First-principles data

Calculations on Ge impurity in molybdenum phosphide MoP (P-6m2) (rich limits set by the pure elements or spontaneous vacancies, ignoring other compounds) with PBEsol on r2SCAN geometries (remark: the same calculation in r2SCAN missed its lab check; this route is in doubt) yield an equilibrium activation energy of diffusion by Mo vacancies, from its most stable site (Mo-rich) of 10.17 eV and an equilibrium activation energy of diffusion by Mo vacancies, from its most stable site (P-rich) of 5.59 eV.
With HSE06 (relaxed in HSE06), we obtain for F_O in amorphous Ga-Zn oxide (Ga:Zn = 2:1) (at an O site originally bonded to Ga at 1.84 Å, Ga at 1.88 Å, Zn at 1.96 Å) (remark: a learned potential made the glass; not checked against measurements; one site in one model; includes a lasting rearrangement of the glass) a reaction energy of filling the O vacancy (negative if favourable) (from ½F2, charge 0 when empty and +1 when filled, Fermi level at the conduction band minimum) of -4.20 eV and a reaction energy of filling the O vacancy (negative if favourable) (from ½F2, charge +2 when empty and +1 when filled, Fermi level at the conduction band minimum) of -5.46 eV.
With rev-vdW-DF2, we obtain for an ordered monolayer of the phosphonic acid C6H7O3P (R-PO(OH)2 → RPO3H* + ½ H2, R = phenyl) on pristine Ni(111) (4.81 molecules per nm², 2 per cell) a mean number of bonds to the surface of 2 per molecule and a mean bond length from the molecule's O to the surface's Ni of 1.97 Å.
Calculations on the reaction C2H5* + H* → C2H6(g) (recombinative desorption) at two neighbouring top atoms (In-C2H5 and In-H) on otherwise H-covered InN(0001) (H on three top atoms in four, 1.30 nm² cell) with HSE06-D3(BJ)//r2SCAN+rVV10 (remark: r2SCAN+rVV10 missed its lab check on barriers) yield an activation barrier of 1.87 eV.